Simulation summary

gaseous Hdmamp (name: 1-dimethylamino-2-methyl-2-propanol) was studied in G0W0@ωB97X-D3(BJ)//ωB97X-D3(BJ), where its binding energy of occupied level 1 (counted from the highest, with levels of like energy grouped) equals 8.8 eV, its binding energy of occupied level 2 (counted from the highest, with levels of like energy grouped) equals 10.2 eV, its binding energy of occupied level 3 (counted from the highest, with levels of like energy grouped) equals 11.4 eV, its binding energy of occupied level 4 (counted from the highest, with levels of like energy grouped) equals 12.3 eV, its binding energy of occupied level 5 (counted from the highest, with levels of like energy grouped) equals 12.8 eV and its binding energy of occupied level 6 (counted from the highest, with levels of like energy grouped) equals 13.4 eV. Within G0W0@ωB97X-D3(BJ)//ωB97X-D3(BJ), gaseous TiF4(NCMe) (name: (acetonitrile)tetrafluorotitanium) (remark: not checked against measurements) is found to have a binding energy of occupied level 1 (counted from the highest, with levels of like energy grouped) of 13.7 eV, a binding energy of occupied level 2 (counted from the highest, with levels of like energy grouped) of 13.9 eV, a binding energy of occupied level 3 (counted from the highest, with levels of like energy grouped) of 14.1 eV, a binding energy of occupied level 4 (counted from the highest, with levels of like energy grouped) of 14.3 eV, a binding energy of occupied level 5 (counted from the highest, with levels of like energy grouped) of 14.7 eV and a binding energy of occupied level 6 (counted from the highest, with levels of like energy grouped) of 15.1 eV. Within G0W0@ωB97X-D3(BJ)//ωB97X-D3(BJ), gaseous HfCp2(OH) (name: bis(cyclopentadienyl)(hydroxo)hafnium) (remark: not checked against measurements) is found to have a binding energy of occupied level 1 (counted from the highest, with levels of like energy grouped) of 5.4 eV, a binding energy of occupied level 2 (counted from the highest, with levels of like energy grouped) of 8.4 eV, a binding energy of occupied level 3 (counted from the highest, with levels of like energy grouped) of 8.9 eV, a binding energy of occupied level 4 (counted from the highest, with levels of like energy grouped) of 9.2 eV, a binding energy of occupied level 5 (counted from the highest, with levels of like energy grouped) of 9.4 eV and a binding energy of occupied level 6 (counted from the highest, with levels of like energy grouped) of 10.8 eV. Within G0W0@ωB97X-D3(BJ)//ωB97X-D3(BJ), gaseous NbO(OH) (name: hydroxooxoniobium) (remark: not checked against measurements) is found to have a binding energy of occupied level 1 (counted from the highest, with levels of like energy grouped) of 7.5 eV, a binding energy of occupied level 2 (counted from the highest, with levels of like energy grouped) of 7.7 eV, a binding energy of occupied level 3 (counted from the highest, with levels of like energy grouped) of 11.7 eV, a binding energy of occupied level 4 (counted from the highest, with levels of like energy grouped) of 11.9 eV, a binding energy of occupied level 5 (counted from the highest, with levels of like energy grouped) of 12.5 eV and a binding energy of occupied level 6 (counted from the highest, with levels of like energy grouped) of 12.8 eV.